Task: estimate the PET-OMAD-S (machine-learned potential) result for Ga7PAs2Sb4 [R3m, #160].
Answer: E_form -0.18 eV atom⁻¹

Task: estimate the r2SCAN result for InCo2Ti2 [P4/mbm, #127].
Answer: E_form -0.27 eV atom⁻¹

Task: estimate the HSE06 result for CoFe2ScC [P4/mmm, #123].
Answer: E_form -0.08 eV atom⁻¹

Task: estimate the rMS-RPBEl result for PtMgLiSb [F-43m, #216].
Answer: E_form -0.64 eV atom⁻¹

Q: What does HSE06 give for PdAg2Sr [Cmcm, #63]?
A: The E_form is -0.37 eV atom⁻¹.

Q: What does LDA give for GaNiRuLi [F-43m, #216]?
A: The E_form is -0.16 eV atom⁻¹.

Task: estimate the PET-OMat-S (machine-learned potential) result for InRu4Mg5 [P4/mmm, #123].
Answer: E_form 0.16 eV atom⁻¹

Q: What does PET-OMat-S (machine-learned potential) give for Hg2Cd5Se7 [R3m, #160]?
A: The E_form is -0.50 eV atom⁻¹.

Q: What does RPA@r2SCAN give for Hf3C2 [P-3m1, #164]?
A: The E_form is -0.84 eV atom⁻¹.

Task: estimate the optPBE-vdW result for In3CuLu4 [P4/mmm, #123] (remark: doubtful: it includes the strain energy of another functional's geometry).
Answer: E_form -0.35 eV atom⁻¹

Q: What does HSE06 give for MoZr2Ge6 [C222, #21]?
A: The E_form is -0.42 eV atom⁻¹.

Q: What does r2SCAN give for In6Sr2Si [P-3m1, #164]?
A: The E_form is -0.32 eV atom⁻¹.

Task: estimate the rMS-RPBEl result for GaPd5Zr [P4/mmm, #123] (remark: doubtful: it includes the strain energy of another functional's geometry).
Answer: E_form -0.76 eV atom⁻¹

Q: What does r2SCAN give for CoSrSb [P63/mmc, #194] (remark: doubtful: the run may have ended in a false, metastable or unconverged electronic or spin state)?
A: The E_form is -0.34 eV atom⁻¹.

Q: What does r2SCAN give for Co2Fe2Si [R-3m, #166]?
A: The E_form is -0.30 eV atom⁻¹.

Task: estimate the r2SCAN+rVV10 result for Ga2AlN2As [P63mc].
Answer: E_form -0.32 eV atom⁻¹